DFT results

DFT-r2SCAN gives MgPdAl2 in Cmcm a hyperbolic window width ΔE of 0.00 eV, a C* value in CIELAB colour space of 6, a CIE L* of 80, a CIELAB a* of 5, a CIELAB yellow-blue coordinate b* of 4 and a minimum principal-axis plasma energy ħω_p,min of 4.69 eV.
DFT-r2SCAN gives Bi4Y3Sr in Pm-3m, no. 221 a hyperbolic window width ΔE of 0.00 eV, a C* value in CIELAB colour space of 6, a CIE L* of 64, a CIELAB a* of 3, a CIELAB yellow-blue coordinate b* of -6 and a minimum principal-axis plasma energy ħω_p,min of 2.78 eV.
r2SCAN+rVV10 predicts that Cs2Au3Hg in Pmma has a hyperbolic window width ΔE of 0.00 eV, a C* value in CIELAB colour space of 1, a CIE L* of 72, a CIELAB a* of -1, a CIELAB yellow-blue coordinate b* of -1 and a minimum principal-axis plasma energy ħω_p,min of 2.05 eV.
r2SCAN+rVV10 gives ε-titanium monoxide a hyperbolic window width ΔE of 0.00 eV, a C* value in CIELAB colour space of 3, a CIE L* of 80, a CIELAB a* of -3, a CIELAB yellow-blue coordinate b* of 1 and a minimum principal-axis plasma energy ħω_p,min of 1.92 eV.
r2SCAN+rVV10 predicts that NiTl2Se2 in Pbam, no. 55 has a hyperbolic window width ΔE of 0.00 eV, a C* value in CIELAB colour space of 4, a CIE L* of 69, a CIELAB a* of 0.00, a CIELAB yellow-blue coordinate b* of -4 and a flat-surface solar absorptance of 54 %.
DFT-r2SCAN gives Be13Lu in Fm-3c, no. 226 a hyperbolic window width ΔE of 0.00 eV, a C* value in CIELAB colour space of 4, a CIE L* of 75, a CIELAB a* of -1, a CIELAB yellow-blue coordinate b* of 4 and a minimum principal-axis plasma energy ħω_p,min of 4.27 eV.
DFT-r2SCAN predicts that Pt3OsZr2Sc2 in Pn-3m, no. 224 has a hyperbolic window width ΔE of 0.00 eV, a C* value in CIELAB colour space of 7, a CIE L* of 73, a CIELAB a* of 1, a CIELAB yellow-blue coordinate b* of 7 and a minimum principal-axis plasma energy ħω_p,min of 5.18 eV.
DFT-r2SCAN gives AlB2-type molybdenum diboride a hyperbolic window width ΔE of 0.00 eV, a C* value in CIELAB colour space of 5, a CIE L* of 90, a CIELAB a* of -2, a CIELAB yellow-blue coordinate b* of 5 and a minimum principal-axis plasma energy ħω_p,min of 8.06 eV.
DFT-r2SCAN gives L12 ZnPt3 in Pm-3m, no. 221 a hyperbolic window width ΔE of 0.00 eV, a C* value in CIELAB colour space of 7, a CIE L* of 86, a CIELAB a* of -6, a CIELAB yellow-blue coordinate b* of 4 and a minimum principal-axis plasma energy ħω_p,min of 6.59 eV.
DFT-r2SCAN gives ordered Ba0.5Sr0.5Mg2 in P63mc, no. 186 a hyperbolic window width ΔE of 0.00 eV, a C* value in CIELAB colour space of 7, a CIE L* of 83, a CIELAB a* of 7, a CIELAB yellow-blue coordinate b* of 2 and a minimum principal-axis plasma energy ħω_p,min of 2.44 eV.
r2SCAN+rVV10 predicts that Sn2PtK2 in Cmmm, no. 65 has a hyperbolic window width ΔE of 0.18 eV, a C* value in CIELAB colour space of 19, a CIE L* of 66, a CIELAB a* of 14, a CIELAB yellow-blue coordinate b* of 12 and a minimum principal-axis plasma energy ħω_p,min of 2.08 eV.
DFT-r2SCAN predicts that GaBa in Pm-3m, no. 221 has a hyperbolic window width ΔE of 0.00 eV, a C* value in CIELAB colour space of 7, a CIE L* of 86, a CIELAB a* of -7, a CIELAB yellow-blue coordinate b* of 0.00 and a flat-surface solar absorptance of 37 %.